Computed values

- KAuF4 (space group I4/mcm, tetragonal): r²SCAN+rVV10 net spin moment 0.00 Bohr magnetons per atom
- AlTiN2 (space group R-3m, rhombohedral): r²SCAN net spin moment 0.00 Bohr magnetons per atom
- Cs6TlPb8 (space group R-3, rhombohedral): r²SCAN net spin moment 0.00 Bohr magnetons per atom
- Th2AsON (space group P3m1, trigonal): HSE06 net spin moment 0.00 Bohr magnetons per atom
- K2Hg7 (space group P-3m1): r²SCAN net spin moment 0.00 Bohr magnetons per atom
- CsBi2ClF6 (space group Amm2, orthorhombic): r²SCAN+rVV10 net spin moment 0.00 Bohr magnetons per atom
- VCoGe (space group F-43m, cubic): r²SCAN net spin moment 0.00 Bohr magnetons per atom
- PdSb6 (space group R-3): r²SCAN net spin moment 0.00 Bohr magnetons per atom